formula & system & theory & remark & trap energy above the monoclinic HfO2 valence band, +1/0 transition [eV] \\
\hline
vacant O site near the interface of (001)-oriented monoclinic HfO2 on amorphous SiO2 & z = 0.7 Å into m-HfO2, with z = 0 at interface 1 & DFT (r2SCAN) & one site in one model; a metastable level in HSE06; the defect moves or rebonds away from this site; its rebonding leaves an atom further out short of a bond; the same calculation in HSE06 missed its lab check & 3.58 \\